Calculated properties

ordered Ga0.625Al0.375Te0.125Se0.875 (P3m1, No. 156) | r2SCAN+D3(BJ) | volume per atom: 25.3 Å³ per atom
Sn2HfS4Se2 (C2/m, No. 12), lattice fixed to that of Sn2PtS4Se2 | HSE06+D3(BJ) | calculated band gap: 0.74 eV
Ta2NiMo6 (C2/m) | HSE12s | density of states within about 0.2 eV of the Fermi energy: 0.551 states/eV per atom
Pt7Pb (Fm-3m, No. 225), biaxial ε∥ = +1%, (110) plane | DFT (r2SCAN) | volumetric mass density: 19.95 g/cc | average nearest-neighbour interatomic distance: 2.808 angstrom | shortest Pt nearest-neighbour distance: 2.808 angstrom | longest Pt–neighbour distance in the first coordination sphere: 2.871 angstrom | lattice strain perpendicular to the (110) planes: -1.227 %
ZnGa2S2TeSe (P1, No. 1), ε_[001] = +0.8%, uniaxial | hybrid DFT (HSE06) | calculated lowest direct band-gap energy E_dir: 2.511 eV | median photon energy of the optical transitions: 6.313 eV | strain energy Es: 0.348 meV atom⁻¹ | uniaxial stress (+ tensile, − compressive): 0.615 GPa
FeCoSi (Pnma, No. 62), biaxial ε∥ = -1.2%, (010) plane | hybrid DFT (HSE06) | density of states within about 0.4 eV of the Fermi energy: 0.332 states/eV per atom | near-EF spin polarization: -37.25 % | maximum local spin moment: 2.801 μ_B
Nb2Mn3Pd (P63/mmc, No. 194) | HISS (remark: doubtful: it relaxed to a cell whose proportions differ from the given one's by over 8%) | density of states within about 0.4 eV of the Fermi energy: 0.534 states/eV per atom
Ta6V2Pd (Immm, No. 71), ε_[010] = +0.5%, uniaxial | r2SCAN+SOC | density of states within about 0.2 eV of the Fermi energy: 0.860 states/eV per atom